First-principles data

orthorhombic YCuNi4 [Cmmm]; GGA-PBE; density of states N(E) averaged over approximately E_F ± 0.2 eV 0.922 states/eV per atom
trigonal TiPt3Al2 [P-3m1]; r²SCAN; density of states N(E) averaged over approximately E_F ± 0.2 eV 0.493 states/eV per atom
tetragonal BaCaNb2O6 [P4/mmm], biaxial ε_∥ = +1.5%, (110) plane; GGA-PBEsol; density of states N(E) averaged over approximately E_F ± 0.2 eV 0.254 states/eV per atom; strain energy per atom 4.885 meV per atom; mean in-plane stress (negative in compression) 4.209 GPa
NiAs-type NiSb; DFT-LDA; density of states N(E) averaged over approximately E_F ± 0.2 eV 0.477 states/eV per atom; ⟨v_F⟩ 6.335 10⁵ m/s